Simulation summary

Q: What does rev-vdW-DF2 give for an Ag(110) slab (Fm-3m, No. 225) (5.7 Å film)?
A: The density of states at the Fermi energy is 0.321 states/eV per atom.

Q: What does LDA give for a CoNiB2(100) slab (Pmn2_1, No. 31) (8.9 Å film)?
A: The density of states at the Fermi energy is 0.582 states/eV per atom.

Q: What does r²SCAN+D3(BJ) give for a sheet of SbGaSe2Te (R3m) (2 layers)?
A: The density of states at the Fermi energy is 0.145 states/eV per atom.

Task: estimate the PBEsol result for a FeB-type TiSi(010) slab (Pnma, No. 62) (3.6 Å film).
Answer: density of states at the Fermi energy 0.667 states/eV per atom

Q: What does PBE give for a gamma-TiCu(001) slab (P4/nmm, No. 129) (5.8 Å film)?
A: The density of states at the Fermi energy is 2.648 states/eV per atom.

Task: estimate the LDA result for a sheet of TiPS3 (R-3) (1 layer) (remark: doubtful).
Answer: density of states at the Fermi energy 0.713 states/eV per atom and max. atomic spin moment m_s 0.004 μB

Task: estimate the LDA result for a rock-salt HfC(110) slab (11.3 Å film) (remark: doubtful).
Answer: density of states at the Fermi energy 0.323 states/eV per atom

Q: What does LDA give for SnCuO2 (P4mm, No. 99)?
A: The density of states at the Fermi energy is 0.486 states/eV per atom and the average band velocity magnitude at E_F is 2.951 10⁵ m/s.

Task: estimate the LDA result for a TiGe(0001) slab (P6_3/mmc, No. 194) (12.7 Å film).
Answer: density of states at the Fermi energy 0.451 states/eV per atom

Q: What does LDA give for a CoPdSi2(001) slab (P2_1, No. 4) (13.8 Å film)?
A: The density of states at the Fermi energy is 0.390 states/eV per atom.

Q: What does PBE+D3(BJ) give for a sheet of TiSnSe4 (P2/m) (4 layers)?
A: The density of states at the Fermi energy is 0.283 states/eV per atom.

Q: What does PBE give for a NbSiC2(11-20) slab (R3m, No. 160) (9.6 Å film)?
A: The density of states at the Fermi energy is 0.292 states/eV per atom.